DFT results

With DFT (r2SCAN), we obtain for the (010) surface of IrCoNiAl3 (Amm2) (6.2 Å film) a calculated band gap of 0.0 eV. With HSEsol, we obtain for the neutral germanium vacancy ($\mathrm{V_{Ge}}$) in a sheet of AlGeTe$_{3}$ (40-atom cell) (remark: doubtful) an electron affinity of 5.6 eV. Calculations on KF (Pm$\bar{3}$m, no. 221) with evGW0@r2SCAN yield a calculated widest gap near the Fermi level of 10.74 eV and a calculated gap between filled and empty levels of 10.74 eV. Experimentally, KF (Fm-3m) has a band gap of 10.9 eV. Calculations on copper replacing magnesium ($\mathrm{Cu_{Mg}}$) in MgCdZn$_{2}$Se$_{4}$ (I$\bar{4}$2m, no. 121) (1 in 5) with DFT (LDA) (remark: doubtful: the moment doesn't fit the electron count, so bands are partly filled on this k-mesh) yield a net spin moment of the cell of 0.831 μB and a largest spin moment on one atom of 0.245 μB. Calculations on germanium replacing copper ($\mathrm{Ge_{Cu}}$) in chalcopyrite CuAlS$_{2}$ (1 in 10) with DFT (PBEsol) yield a substitution energy of 3.1 eV. With hybrid DFT (HSE06), we obtain for a (10$\bar{1}$0) slab of V$_{3}$Mo$_{3}$Si$_{2}$ (R32, no. 155) (5.8 Å film) (remark: doubtful: it includes the strain energy of another functional's geometry) a surface energy of 3.1 J/m². With DFT (PBEsol), we obtain for LiZrRhSn (F$\bar{4}$3m, no. 216) a volume of 16 Å³ per atom. Calculations on a (100) slab of Co$_{2}$PtSi$_{2}$ (P4/mbm, no. 127) (9.9 Å film) with DFT (PBEsol) yield a density of states within about 0.2 eV of the Fermi level of 0.698 states/eV per atom, a spin polarisation near the Fermi level of 0.18 % and a largest spin moment on one atom of 0.705 μB.